Simulation summary

HSE06 (relaxed in HSE06) predicts that interstitial O in amorphous InGaZnO4 (cooling rate of 3 × 10¹² K/s) (at a site where it rests at charge 0 as a peroxide ion, with O bonded to Ga at 2.06 Å, In at 2.37 Å, In at 2.44 Å, and O bonded to Ga at 1.86 Å, In at 2.44 Å) (remark: a learned potential made the glass; not checked against measurements, and a related check on crystals missed; one site in one model; includes a lasting rearrangement of the glass) has an effective correlation energy U of -0.96 eV.